Simulation summary

- bond-breaking step NH3* → NH2* + hydrogen adatom on ruthenium (0001) with a preadsorbed CH3 density of 6.9 nm⁻², supercell area of 1.02 nm²: harmonic transition-state theory on r2SCAN+rVV10//rev-vdW-DF2 (remark: the same calculation in rev-vdW-DF2 missed its lab check on clean surfaces' barriers) log10 of the forward rate constant in s⁻¹ (200 °C) 2.7, log10 of the forward rate constant in s⁻¹ (300 °C) 4.6, log10 of the forward rate constant in s⁻¹ (400 °C) 5.9, log10 of the backward rate constant in s⁻¹ (300 °C, per site at unit coverages) 5.6, log10 of the reaction probability per collision from the gas (300 °C, if the layer doesn't block it) -4.1